Calculated properties

[HSE06@PBE] InGe₂SbS₅, two-dimensional (2D) nanosheet, under an in-plane biaxial strain of +3.6%: calculated bandgap energy = 1.1 eV
[r2SCAN] Hf₄Sn₂SiGeO₁₆ (P4̄m2, no. 115): calculated bandgap energy = 3.9 eV
[rSCAN] rhombohedral BTO, [0001] axis strained uniaxially by -4.5%: calculated bandgap energy = 2.4 eV [experiment: unstrained BaTiO3 (perovskite, P4mm): band gap 3.3 eV (approximate)]
[PBE] 3C-SiC (F-43m): calculated bandgap energy = 1.4 eV [experiment: band gap 2.39 eV (cubic, 300 K)]